Simulation summary

Task: estimate the transition-state theory on rev-vdW-DF2//r²SCAN+rVV10 result for the reaction [C4H7O]* + MoO2Cl2 → Cl* + [C4H7O]MoO2Cl* at a full inhibitor layer of butanal (bound by butanal → C4H7O* + ½ H2; 5.6 per nm²) on pristine TiN(100) (1.78 nm² cell, gas at 10 Pa) (remark: not checked against measurements; from a constrained structure, not a true saddle; the top may be a constrained point on the way into the layer; with estimated vibrations).
Answer: common logarithm of the rate coefficient for the reverse process (per second) at 400 °C -0.2 and log10 of the reaction probability at 400 °C -11.7

Q: What does transition-state theory on optB88-vdW//r²SCAN+rVV10 give for the reaction Hf(MeCp)2Me2 → HfC7H10* + C6H7* + CH3* (in which further bonds part too; Hf(MeCp)2Me2 = dimethylbis(methylcyclopentadienyl)hafnium) on bare Ru(0001) (1.57 nm² cell, gas at 10 Pa) (remark: r2SCAN+rVV10 missed its lab check on sticking probabilities; a higher saddle may lie on the way; a lower path may exist; other bonds change too; the saddle may be that of another motion)?
A: The common logarithm of the rate coefficient for the reverse process (per second) at 250 °C is -1.2 and the log10 of the reaction probability at 250 °C is 0.0.